Simulation summary

strontium lanthanum zinc antimonide (SrLaZn2Sb2) [P-3m1] / GGA-PBEsol / intrinsic resistivity at 300 K: 59 μΩ·cm
Ta3TiC2Sn2 [P3m1] / GGA-PBEsol / intrinsic resistivity at 300 K: 22 μΩ·cm
La2PdAl6 intermetallic [P-3m1] / GGA-PBEsol / intrinsic resistivity at 300 K: 64 μΩ·cm
AlCu intermetallic [Cmcm] / GGA-PBEsol / intrinsic resistivity at 300 K: 5 μΩ·cm [experiment: AlCu (C2/m): resistivity 11.4 μΩ cm]
Ti5Rh3 [P4/mmm] / GGA-PBEsol / intrinsic resistivity at 300 K: 48 μΩ·cm
palladium nickel silicide (Pd2NiSi6) [P-3m1] / r²SCAN / intrinsic resistivity at 300 K: 25 μΩ·cm
MgLaPdAg intermetallic [R3m] / GGA-PBEsol / intrinsic resistivity at 300 K: 20 μΩ·cm
tantalum indium sulfide (TaInS2) [P-6m2] / GGA-PBEsol (remark: doubtful: two programs disagree under PBEsol) / intrinsic resistivity at 300 K: 39 μΩ·cm
Hf2Ag intermetallic [I4/mmm], in the Ti2Ag lattice / r²SCAN / intrinsic resistivity at 300 K: 17 μΩ·cm
Ta2MoW5 intermetallic [P-4m2] / GGA-PBEsol / intrinsic resistivity at 300 K: 5 μΩ·cm
Hf3ZrN4 [Pmmm] / r²SCAN / intrinsic resistivity at 300 K: 18 μΩ·cm
PdZn7 intermetallic [Fm-3m] / GGA-PBEsol / intrinsic resistivity at 300 K: 6 μΩ·cm
ScAu5 intermetallic [P-62m] / GGA-PBEsol / intrinsic resistivity at 300 K: 19 μΩ·cm
ScYPt2 intermetallic [Amm2] / GGA-PBEsol / intrinsic resistivity at 300 K: 22 μΩ·cm
MgZnAl intermetallic [F-43m] / r²SCAN / intrinsic resistivity at 300 K: 6 μΩ·cm
Zr4CN3 [Amm2] / GGA-PBEsol / intrinsic resistivity at 300 K: 65 μΩ·cm
MoNi2 intermetallic [Fd-3m] / GGA-PBEsol / intrinsic resistivity at 300 K: 48 μΩ·cm
barium rhodium silicide (BaRh6Si4) [P-6m2] / r²SCAN / intrinsic resistivity at 300 K: 29 μΩ·cm
iridium monoboride [Pnma] / GGA-PBEsol / intrinsic resistivity at 300 K: 11 μΩ·cm
Ru3Rh2Ag intermetallic [P3m1] / r²SCAN / intrinsic resistivity at 300 K: 17 μΩ·cm
Ti4MoAl3 intermetallic [I4/mmm] / r²SCAN (remark: doubtful) / intrinsic resistivity at 300 K: 98 μΩ·cm
CoCuAl2 intermetallic [Cmme], in the IrCuAl2 lattice / r²SCAN (remark: doubtful) / intrinsic resistivity at 300 K: 23 μΩ·cm
zirconium aluminum nitride (Zr2AlN) [R3m], in the Zr2GaN lattice / GGA-PBEsol / intrinsic resistivity at 300 K: 23 μΩ·cm
strontium gold indium germanide (SrAuIn2Ge) [I4mm] / r²SCAN / intrinsic resistivity at 300 K: 18 μΩ·cm
MgY2Li intermetallic [P4mm] / r²SCAN (remark: doubtful) / intrinsic resistivity at 300 K: 168 μΩ·cm
TiTa2 intermetallic [I4/mmm], in the TiV2 lattice / r²SCAN (remark: doubtful) / intrinsic resistivity at 300 K: 41 μΩ·cm
Sr5Ga [P4/mmm] / GGA-PBEsol (remark: doubtful) / intrinsic resistivity at 300 K: 71 μΩ·cm
scandium silicide (Sc2Si) [P-62m] / r²SCAN (remark: doubtful) / intrinsic resistivity at 300 K: 120 μΩ·cm
tantalum niobium silicide (TaNbSi) [Fmmm] / r²SCAN / intrinsic resistivity at 300 K: 41 μΩ·cm
Sc2NS [R-3m] / GGA-PBEsol / intrinsic resistivity at 300 K: 20 μΩ·cm
titanium niobium gallium carbide (TiNbGaC) [P6_3mc] / r²SCAN / intrinsic resistivity at 300 K: 23 μΩ·cm
WMo2 intermetallic [P4/mmm] / GGA-PBEsol / intrinsic resistivity at 300 K: 6 μΩ·cm